Calculated properties

Li₂(O₂)Br₂ (#12) by r²SCAN+rVV10 → valence-band separation E_v1 − E_v2 within the VBM spin channel 0.00 eV
K₂BaAm₂O₇ (#139) by r2SCAN → valence-band separation E_v1 − E_v2 within the VBM spin channel 0.00 eV
Na₄LiCo₃O₈ (#12) by r²SCAN+U → valence-band separation E_v1 − E_v2 within the VBM spin channel 0.09 eV
TlMgMnBr₅ (#15) by r²SCAN+U+rVV10 → valence-band separation E_v1 − E_v2 within the VBM spin channel 0.00 eV
Rb₃Ce₂NpS₆ (#12) by r²SCAN+rVV10 → valence-band separation E_v1 − E_v2 within the VBM spin channel 0.00 eV, splitting between the highest spin-up and highest spin-down valence states 2.18 eV
K₂OsI₂Cl₄ (#12) by r²SCAN+rVV10 → valence-band separation E_v1 − E_v2 within the VBM spin channel 0.33 eV
Li3Pb2NpS6 (C2/m) by r2SCAN → valence-band separation E_v1 − E_v2 within the VBM spin channel 0.20 eV
RbTlMnCl₄ (#11) by r²SCAN+U+rVV10 → valence-band separation E_v1 − E_v2 within the VBM spin channel 0.00 eV
Rb₂MnZr₂Se₆ (#12) by r²SCAN+rVV10 → valence-band separation E_v1 − E_v2 within the VBM spin channel 0.04 eV
Ni2CoTeO6 (R3) by r²SCAN+U → valence-band separation E_v1 − E_v2 within the VBM spin channel 0.00 eV
NiFe(PO4)2 (R3) by r²SCAN+U → valence-band separation E_v1 − E_v2 within the VBM spin channel 0.03 eV
CaCoN (P4/mmm) by r2SCAN → valence-band separation E_v1 − E_v2 within the VBM spin channel 0.32 eV
VS₂ (#160) by r²SCAN+rVV10 → valence-band separation E_v1 − E_v2 within the VBM spin channel 0.84 eV
Ca2(O2)Cl3 (C2/m) by r2SCAN → valence-band separation E_v1 − E_v2 within the VBM spin channel 0.38 eV
Ba₃Fe₂PtO₉ (#186) by r²SCAN+U → valence-band separation E_v1 − E_v2 within the VBM spin channel 0.00 eV
Gd₄TiO₄Se₄ (#12) by r2SCAN → valence-band separation E_v1 − E_v2 within the VBM spin channel 0.01 eV
MnGaNbO₆ (#102) by r²SCAN+U → valence-band separation E_v1 − E_v2 within the VBM spin channel 0.35 eV
Li6NiFe(CO3)2(PO4)2 (Pm) by r²SCAN+U → valence-band separation E_v1 − E_v2 within the VBM spin channel 1.05 eV
Tl₂PbMnCl₆ (#2) by r²SCAN+U+rVV10 → valence-band separation E_v1 − E_v2 within the VBM spin channel 0.20 eV
FeI₃Br₄ (#44) by r²SCAN+U+rVV10 → valence-band separation E_v1 − E_v2 within the VBM spin channel 0.04 eV
LiCmW2O8 (P-1) by r2SCAN → valence-band separation E_v1 − E_v2 within the VBM spin channel 0.25 eV
TlFeVS₃ (#11) by r2SCAN → valence-band separation E_v1 − E_v2 within the VBM spin channel 0.13 eV
Sr₂Ti₁₃O₂₂ (#5) by r²SCAN+U → valence-band separation E_v1 − E_v2 within the VBM spin channel 0.01 eV
BiFeO3 (R-3) by r²SCAN+U → valence-band separation E_v1 − E_v2 within the VBM spin channel 0.08 eV
CaVO₃ (#2) by r²SCAN+U → valence-band separation E_v1 − E_v2 within the VBM spin channel 0.00 eV
FeAsO₄ (#2) by r²SCAN+U → valence-band separation E_v1 − E_v2 within the VBM spin channel 0.00 eV
Rb2MnSeS2 (C2/m) by r²SCAN+rVV10 → valence-band separation E_v1 − E_v2 within the VBM spin channel 0.00 eV
Fr3NaMn2Cl8 (P-3m1) by r²SCAN+U+rVV10 → valence-band separation E_v1 − E_v2 within the VBM spin channel 0.00 eV
Na₂YHgF₈ (#2) by r2SCAN → valence-band separation E_v1 − E_v2 within the VBM spin channel 0.14 eV
Gd₂IrO₆ (#19) by r2SCAN → valence-band separation E_v1 − E_v2 within the VBM spin channel 0.00 eV
YCrIrO6 (P-31c) by r²SCAN+U → valence-band separation E_v1 − E_v2 within the VBM spin channel 0.01 eV
BaCoNb₂O₈ (#2) by r²SCAN+U → valence-band separation E_v1 − E_v2 within the VBM spin channel 0.00 eV